{"formula": "magnesium oxide (MgO)", "case": "vacancy–vacancy complex (V_{Mg}–V_{O}), charge -1, spin 1/2, about C4v symmetry, nucleus: Mg with 5 O at 2.04 to 2.09 Å, with the most spin", "xc": "DFT-HSE06", "remark": "the isotropic part lacks core polarization", "principal ²⁵Mg hyperfine value (smallest in size) [MHz]": -20.0, "principal ²⁵Mg hyperfine value (middle in size) [MHz]": -20.0, "principal ²⁵Mg hyperfine value (largest in size) [MHz]": -26.3}